Calculated properties

Within DFT (r2SCAN), PdAuAg2In6 in P2 (lattice parameters set to PdAuAg2Sn6 values) is found to have a density of states within about 0.2 eV of the Fermi level of 0.386 states/eV per atom. Within DFT (PBEsol), alpha-iron(III) oxide in R-3c (sheared by +3.38% between the [11-20] and [0001] axes) is found to have a density of states within about 0.2 eV of the Fermi level of 0.737 states/eV per atom, a spin polarisation near the Fermi level of -95.91 % and a largest spin moment on one atom of 0.938 μB. In experiments on unstrained Fe2O3 (α, corundum, R-3c), the ordered moment is 5 μB (for Fe). Within DFT (LDA), La2Ru4GeSb3 in P-4m2 (remark: doubtful) is found to have a density of states within about 0.2 eV of the Fermi level of 0.762 states/eV per atom. Within LAK, FeIr2Ga in Fm-3m (under 6 GPa pressure) is found to have a density of states within about 0.2 eV of the Fermi level of 0.506 states/eV per atom, a mean Fermi velocity of 3.418 10⁵ m/s, a spin polarisation near the Fermi level of -12.25 % and a largest spin moment on one atom of 3.484 μB.